Calculated properties

monoclinic AgPbBr2Cl (space group Pm, No. 6); HSEsol; calculated band gap 3.7 eV
tetragonal LiHg2BSe4 (space group I-4, No. 82), (001) biaxial strain, ε = -1.5%; r2SCAN+D3(BJ)-ATM; calculated band gap 1.2 eV
monoclinic calcium tungsten oxide (space group P2/c, No. 13); rev-vdW-DF2; calculated band gap 3.4 eV
trigonal Cs3H2I (space group P-3m1, No. 164); DD-RSH-CAM; calculated band gap 5.2 eV
rhombohedral Lu2Y2GaN5 (space group R-3m, No. 166); HSE; calculated band gap 1.4 eV
cubic Ir2ZnGa (space group Fm-3m, No. 225); HSE; calculated band gap 0.0 eV
Al3BN3P (space group P3m1), on the lattice of Ga3BN3P; r²SCAN; calculated band gap 1.5 eV
MnPt7 (space group Fm-3m); HSE (remark: not the ground state); calculated band gap 0.0 eV
tetragonal W3Mo5 (space group P-4m2, No. 115), at the lattice parameters of Ta3Mo5; LDA; calculated band gap 0.0 eV
In2Al2SbAs3 (space group Cm); HSE; calculated band gap 1.1 eV
rhombohedral GaAl3BP5 (space group R3m, No. 160), (0001) biaxial strain, ε = +1%; HSE; calculated band gap 1.6 eV
tetragonal MgPtPd2 (space group P4/mmm, No. 123); SOGGA11; calculated band gap 0.0 eV
RuGe2 (space group Pnnm), on the lattice of PtGe2; HSE; calculated band gap 0.2 eV
monoclinic Sn6Se5Te (space group C2/m, No. 12), at the lattice parameters of Pb6Se5Te; mTASK; calculated band gap 0.5 eV
trigonal HfTiSnO6 (space group P312, No. 149), 4.5 GPa; HISS; calculated band gap 4.5 eV
Pb3S2Se (space group C2/c), -2.4% biaxial strain in the (001) plane; GGA-PBEsol; calculated band gap 0.0 eV